| Crystal | Case | Theory | Remark | Shortest O-H···S hydrogen bond length, from surface H to acceptor S [Å] | Largest adsorption-induced change in S-C bond length [Å] | Largest adsorption-induced change in S-H bond length [Å] | Largest adsorption-induced change in C-H bond length [Å] |
|---|---|---|---|---|---|---|---|
| MeSH adsorbed on amorphous SiO2 with 4.1 OH per nm² | coverage 0.69 per nm², intact | r2SCAN+rVV10 | one small patch, and a learned potential made the glass; the surface is metastable, as it has a lower form | 2.37 | 0.004 | 0.001 | 0.000 |